CaMgSe2 [P4/mmm]; optB88-vdW; formation energy: -1.80 eV/atom
RbSrH₂F [P4/mmm, tetragonal]; r2SCAN-L; formation energy: -1.46 eV/atom
ordered MgS₀.₂₅Te₀.₂₅Se₀.₅ [Amm2, orthorhombic]; HSE06 hybrid DFT; formation energy: -1.32 eV/atom
IrIn₆ [P4/mmm, tetragonal]; PET-OMAD-S (machine-learned potential); formation energy: -0.04 eV/atom
Ba₂Ag₂SO₃ [Fmmm, orthorhombic]; DFT (PBEsol); formation energy: -1.28 eV/atom
Li2LaInTe4 [P2/m]; AM05; formation energy: -0.92 eV/atom
TaNiCuSi₂ [I4̄m2, tetragonal]; r2SCAN meta-GGA; formation energy: -0.33 eV/atom
TiNbZr₄Zn₆ [I4/mmm, tetragonal]; rVV10 (remark: doubtful: it includes the strain energy of another functional's geometry); formation energy: -0.19 eV/atom
Ti3Pd [I4/mmm]; OFR2; formation energy: -0.22 eV/atom
ZnIr₂Sn₂ [P3̄m1, trigonal]; MS0; formation energy: -0.21 eV/atom
SrLa3Al8 [P3m1]; DFT-LDA (remark: doubtful: it includes the strain energy of another functional's geometry); formation energy: -0.42 eV/atom
BaZnOS [P63mc]; PBEsol+D3(BJ); formation energy: -1.98 eV/atom
GaI₂ [C2/m, monoclinic]; PET-OMat-S+D3(BJ) (machine-learned potential); formation energy: -0.72 eV/atom
CaFe2O4-type SrSc₂O₄; r2SCAN meta-GGA; formation energy: -3.66 eV/atom
ScPt₅Al₂ [I4/mmm, tetragonal]; r2SCAN meta-GGA; formation energy: -1.15 eV/atom
Hf2OS [P63/mmc]; revTPSS; formation energy: -1.81 eV/atom
ordered Ti₀.₅Zr₀.₅In₀.₅Ga₀.₅ [P4mm, tetragonal]; r2SCAN meta-GGA; formation energy: -0.44 eV/atom
MgIn₂Se₄ [I4̄, tetragonal]; DFT (PBEsol); formation energy: -0.71 eV/atom
V₈Pt [I4/mmm, tetragonal]; r2SCAN+SOC; formation energy: -0.23 eV/atom
Ti₆As [P3̄1m, trigonal]; HSE06 hybrid DFT; formation energy: -0.15 eV/atom
InTaO₄ [F4̄3m, cubic]; MACE-MPA-0+D3(BJ) (machine-learned potential); formation energy: -2.22 eV/atom
Ni₅PtRh₂ [I4/mmm, tetragonal]; r2SCAN meta-GGA; formation energy: 0.00 eV/atom
Mn2P [P4/nmm]; HSE06 hybrid DFT (remark: not the ground state; doubtful); formation energy: -0.32 eV/atom
ordered Mg₀.₅Cd₀.₂₅Zn₀.₂₅Se [R3m, rhombohedral]; r2SCAN+D3(BJ) (remark: doubtful: it includes the strain energy of another functional's geometry); formation energy: -1.03 eV/atom
ZnLi₂SiS₄ [Pmn2₁, orthorhombic]; r2SCAN meta-GGA; formation energy: -1.19 eV/atom
VFe2ScN [P4/mmm]; PET-OMat-S (machine-learned potential); formation energy: -0.31 eV/atom
HfNb2Pt [P42/mmc]; MS1 (remark: doubtful: it includes the strain energy of another functional's geometry); formation energy: -0.56 eV/atom
α-KHF₂ [I4/mcm, tetragonal]; LAK; formation energy: -2.48 eV/atom; vs experiment: formation enthalpy = -221.72 kcal/mol (α, 298 K)
Zr3Ti3CoSe2 [P-62m]; HSE06 hybrid DFT (remark: doubtful: it includes the strain energy of another functional's geometry); formation energy: -0.76 eV/atom
ordered Zr₀.₅Ti₀.₅Te₃ [Pm, monoclinic]; r2SCAN meta-GGA (remark: doubtful: it includes the strain energy of another functional's geometry); formation energy: -0.69 eV/atom
CoNi₂Si₆ [P3̄m1, trigonal]; SCAN; formation energy: -0.41 eV/atom
La₃Al [Pm3̄m, cubic]; mBEEF; formation energy: -0.21 eV/atom